formula, space group, functional, result
CeAuPb, P63/mmc, r²SCAN, largest spin moment within a sphere 1.13 μB
monoclinic La₄Co₄Ga, "C2/m, no. 12", r²SCAN, plasma frequency 1.68 eV; rms Fermi velocity 1.77 ×10⁵ m/s; resistivity times mean free path 33.9 ×10⁻¹⁶ Ω m²; lowest plasma frequency 1.38 eV; highest plasma frequency 1.84 eV; resistivity times mean free path along best axis 29.9 ×10⁻¹⁶ Ω m²